the gas-phase dissociative electron attachment e⁻ + [GaF3]2 → GaF3⁻ + GaF3 by PBE0-D3(BJ)//ωB97X-D3(BJ) (remark: not checked against measurements) => thermochemical threshold energy at 0 K -0.20 eV
gas-phase dissociative ionization e⁻ + SiPhF3 → SiPhF2 + F⁺ + 2 e⁻ by ωB97M-V//ωB97X-D3(BJ) (remark: not checked against measurements) => thermochemical threshold energy at 0 K 24.45 eV
the gas-phase dissociative electron attachment e⁻ + Rh(CO)(PMe3) → Rh(CO)⁻ + PMe3 by ωB97M-V//ωB97X-D3(BJ) (remark: not checked against measurements) => thermochemical threshold energy at 0 K 0.85 eV
gas-phase EI fragmentation NbO₂Cl + e⁻ → [NbO₂]⁺ + Cl + 2e⁻ by CCSD(T)//ωB97X-D3(BJ) (remark: not checked against measurements; some of this molecule's thresholds have a large triples correction) => thermochemical threshold energy at 0 K 12.46 eV
gas-phase electron-impact dissociative ionization Ru(CO) + e⁻ → Ru⁺ + CO + 2e⁻ by PBE0-D3(BJ)//ωB97X-D3(BJ) (remark: not checked against measurements; an atom's spin-orbit lowering may be too small) => thermochemical threshold energy at 0 K 9.43 eV
the gas-phase dissociative ionization e⁻ + HfCp2(OMe)2 → HfCp2(OMe)⁺ + OCH3 + 2 e⁻ by B2GP-PLYP-D3(BJ)//ωB97X-D3(BJ) (remark: not checked against measurements) => thermochemical threshold energy at 0 K 9.77 eV
gas-phase dissociative electron attachment e⁻ + LaMe2 → LaMe⁻ + CH3 by CCSD(T)//ωB97X-D3(BJ) (remark: not checked against measurements) => thermochemical threshold energy at 0 K 1.74 eV
gas-phase DEA channel La(CF₃)₂ + e⁻ → La(CF₃) + CF₃⁻ by PBE0-D3(BJ)//ωB97X-D3(BJ) (remark: not checked against measurements; the neutral has a lower form) => thermochemical threshold energy at 0 K 1.64 eV
appearance of F⁺ from gaseous CHFI under electron impact (co-products: CHI + 2 e⁻) by ωB97M-V//ωB97X-D3(BJ) (remark: not checked against measurements; a ground state's spin is unsure) => thermochemical threshold energy at 0 K 22.28 eV
process e⁻ + Sn(O₂CH) → Sn⁻ + O₂CH (DEA, gas phase) by PBE0-D3(BJ)//ωB97X-D3(BJ) (remark: not checked against measurements) => thermochemical threshold energy at 0 K 2.73 eV
gas-phase dissociative electron attachment e⁻ + Cu(NEtMe) → Cu + NEtMe⁻ by PBE0-D3(BJ)//ωB97X-D3(BJ) (remark: not checked against measurements) => thermochemical threshold energy at 0 K 1.24 eV
gas-phase DEA channel B(CF₃)₃ + e⁻ → B(CF₃)₂ + CF₃⁻ by PBE0-D3(BJ)//ωB97X-D3(BJ) (remark: not checked against measurements) => thermochemical threshold energy at 0 K 2.61 eV
polar dissociation of an isolated YBr₂(NH₂) molecule to YBr₂⁺ and NH₂⁻ by electron impact by CCSD(T)//ωB97X-D3(BJ) (remark: not checked against measurements) => thermochemical threshold energy at 0 K 10.26 eV
AsH₃⁺ + BH₂ + 2e⁻ fragmentation channel of gas-phase BH₂(AsH₃) under electron impact by CCSD(T)//ωB97X-D3(BJ) (remark: not checked against measurements; the neutral has a lower form) => thermochemical threshold energy at 0 K 10.73 eV
appearance of F⁺ from gaseous ZrFCl₂ under electron impact (co-products: ZrCl₂ + 2 e⁻) by ωB97M-V//ωB97X-D3(BJ) (remark: not checked against measurements) => thermochemical threshold energy at 0 K 24.26 eV
the gas-phase dissociative electron attachment e⁻ + TiCp(NH2) → TiCp + NH2⁻ by CCSD(T)//ωB97X-D3(BJ) (remark: not checked against measurements; a ground state's spin is unsure) => thermochemical threshold energy at 0 K 3.62 eV